First-principles data

SiCl3CH3 + HCl → SiCl4 + CH4 (gas-phase protonolysis)
functional: transition-state theory with Eckart tunneling on ωB97M-V//ωB97X-D3(BJ)
remark: this method missed its lab check on rates
log10 of the bimolecular rate constant in cm³/(molecule·s) at 100 °C (high-pressure limit): -43.8
log10 of the bimolecular rate constant in cm³/(molecule·s) at 200 °C (high-pressure limit): -37.4
log10 of the bimolecular rate constant in cm³/(molecule·s) at 300 °C (high-pressure limit): -33.2
log10 of the bimolecular rate constant in cm³/(molecule·s) at 400 °C (high-pressure limit): -30.2

the Si vacancy on Si-terminated C11b MoSi2(001), ideal cut, lowest-energy termination
functional: DFT (PBEsol)
remark: not checked against measurements; this ideal face wouldn't be stable in equilibrium; may not be converged with the cell's size
effective formation energy with chemical potentials set by the stoichiometric bulk crystal at 300 °C: 0.41 eV

clean (110) surface of molybdenum, gain peak (mostly the antisymmetric deformation of CH3 bonded to C) in the infrared difference spectrum (after less before, reacting groups only, field normal to the surface, 20 cm-1 line width) of the step Pt(MeCp)Me3 → Pt(MeCp)Me2* + Me*, cell area 1.1 nm²
functional: r2SCAN+rVV10
remark: not checked against measurements; other bonds also changed, which the equation doesn't show; the product may have lower forms
height-matched single-line IR intensity gained per simulation cell: 1.4 km/mol

non-crystalline In-Zn oxide of metal composition In:Zn = 2:1, O atom (bonded to 3 In; to 4 In without the defect; 2.61 Å from the defect) at an O vacancy (charge +2; the missing O was bonded to 4 In; nearest metals In at 2.3 Å, In at 2.4 Å, In at 2.5 Å, In at 2.8 Å and Zn at 3.4 Å)
functional: r2SCAN meta-GGA
remark: such values missed their lab check; a learned potential made the glass
electric quadrupole coupling constant C_Q of the O-17 nucleus: 4.13 MHz
asymmetry parameter η of the electric field gradient tensor: 0.39

monoclinic zirconia, Sn incorporated on the Zr sublattice (SnZr), charge -1, spin 1/2, about C1 symmetry, nucleus: O with 2 Zr at 2.03 to 2.12 Å and 1 Sn at 2.10 Å, 2.1 Å from the atom with the most spin
functional: DD-PBE0 on HSE06 geometries
remark: this charge is never the stable one
¹⁷O Fermi contact term: -74.1 MHz
anisotropic ¹⁷O hyperfine coupling constant b (A∥ = a + 2b): -9.43 MHz
¹⁷O C_Q: -2.85 MHz
N↑ − N↓ in the atom's Voronoi cell: 0.066 electrons

gas-phase reaction CrO2Cl2 + (CH3)2NNH2 → CrO2(CH3N(CH3)NH)Cl + HCl
functional: PW6B95-D3(BJ)//ωB97X-D3(BJ)
remark: the same calculation in ωB97M-V missed its lab check on activation energies; part of the path wasn't followed, so the barrier may be higher
Δ‡H at 298 K (singlet PES, referenced to separated reactants): 19.9 kJ/mol

alpha-quartz silica, Ag incorporated on the Si sublattice (AgSi)
functional: HSE06 hybrid DFT
remark: less sure for a partly filled d or f shell; the carriers may be the host's own; a charge may not be stable; the host's gap may be too narrow
(2+/3+) level relative to the valence band maximum: 0.46 eV
(2+/3+) level's depth below the conduction band minimum: 7.37 eV

Si(100)-(2×1), with one Br on each dimer atom, one impact of a neutral 25 eV Br atom, incident along the normal, on a line that passes 0.93 Å from Br 2.1 Å above the top and 0.70 Å from Si at the top, slab at 0 K, depths below the host's highest atom, negative above it
functional: r2SCAN molecular dynamics
remark: one trajectory, not a mean
projectile's kinetic energy 1.2 fs into the simulation: 25.22 eV
projectile's kinetic energy 9.2 fs into the simulation: 25.26 eV
projectile's kinetic energy 17.3 fs into the simulation: 25.25 eV
projectile's kinetic energy 25.4 fs into the simulation: 24.14 eV
projectile's kinetic energy 34.1 fs into the simulation: 16.60 eV
projectile's kinetic energy 37 fs into the simulation: 12.78 eV

O vacancy with added 2 F near the interface of SiO2 on the polar faces of 4H-SiC, 2.6 Å into the amorphous SiO2 from interface 1, the Si face (0001) of 4H-SiC against SiO2
functional: HISS
remark: one site in one model; not checked against measurements
binding energy against dissociation into 2 free F atoms (positive = bound), with charge 0 conserved: 10.39 eV
binding energy (positive if bound) relative to 2 free F atoms (Fermi level at the VBM of 4H-SiC): 8.46 eV
binding energy (positive if bound) relative to 2 free F atoms (Fermi level at mid-gap of 4H-SiC): 10.39 eV
binding energy (positive if bound) relative to 2 free F atoms (Fermi level at the CBM of 4H-SiC): 10.39 eV

non-crystalline Ga-Zn oxide of metal composition Ga:Zn = 2:1, Zn atom (bonded to 4 O; 3.82 Å from the defect) at an O vacancy (charge 0; the missing O was bonded to 3 Ga; nearest metals Ga at 1.4 Å, Ga at 1.6 Å, Ga at 2.0 Å, Zn at 3.4 Å and Ga at 3.5 Å)
functional: HSE06 on r2SCAN geometries
remark: such values missed their lab check; a learned potential made the glass
⁶⁷Zn quadrupolar coupling constant C_Q: -33.7 MHz

non-crystalline In-Ga oxide of metal composition In:Ga = 1:2, O atom (bonded to 1 In and 2 Ga; to 1 In and 3 Ga without the defect; 1.79 Å from the defect) at an O vacancy (charge +2; the missing O was bonded to 3 Ga; nearest metals Ga at 1.8 Å, Ga at 2.1 Å, Ga at 2.8 Å, In at 3.1 Å and Ga at 3.5 Å)
functional: LAK on r2SCAN geometries
remark: such values missed their lab check; a learned potential made the glass
electric quadrupole coupling constant C_Q of the O-17 nucleus: 4.21 MHz

aqueous cleavage of the Si-Si bond of SiF3-SiH2PH2 (a cluster model of phosphorus-doped silicon) by F⁻, plus 3 explicit H2O, etchant conc. 1 M, proceeding associatively on a path other than the lowest found
functional: PBE0-D3(BJ)/SMD//B3LYP-D4
remark: this method missed its lab check; rough, as a constrained structure stands in for a saddle
largest free energy barrier at 25 °C measured from the reactants or any preceding minimum: 70.6 kJ/mol

ZnO(10-10) (wurtzite), hydroxylated, with 3.0 terminal OH/nm², 3.0 bridging OH/nm² and 3.0 H2O/nm², surface Zn atom (bonded to 3 O, and to S of the adsorbate; 1.4 Å below the adsorbate-free surface's top heavy atom) beside reacted EtSH (split into C2H5S (on Zn) and H2O (with OH from the slab, with no bond to the surface)), surface coverage 0.75 nm⁻²
functional: r2SCAN ΔSCF on r2SCAN+rVV10 geometries
remark: its lab check passed, but had no case like this; its calibration, in a metal, may not carry over; other products may be lower
Zn 2p3/2 BE (vs. E_vac of the adsorbate-free surface, one-point calibration to experiment): 1025.74 eV

gaseous BFCl, name: chlorofluoroboron
functional: binary-encounter-Bethe (BEB) theory on G0W0 levels//ωB97X-D3(BJ)
remark: this method missed its lab check
maximum total electron ionization cross section σ_max: 5.99 Å²

AlH2(acac) adsorbed on the Al/Ru-terminated (110) surface of RuAl, acac: acetylacetonate
functional: rev-vdW-DF2
remark: this method missed its lab check
adsorption energy (negative values indicate binding): -3.76 eV
formation energy (reference phases: Al(s), CH4(g), H2O(g), H2(g)): 0.47 eV

clean, distorted cubic TaN(100) surface, surface Ta atom (bonded to 5 N, and to Pt of the adsorbate; 0.5 Å below the adsorbate-free surface's top heavy atom) beside intact adsorbed Pt(MeCp)Me3, surface coverage 0.65 nm⁻²
functional: PBEsol ΔSCF on r2SCAN+rVV10 geometries
remark: its lab check passed, but had no case like this; the thin slab distorts; the surface is metastable, as it has a lower form; partly dissociated, with a bond stretched by over 18%; the slab is probably too thin, so it may be 0.4 eV off
XPS chemical shift of Ta 4f7/2 from the substrate component: 0.02 eV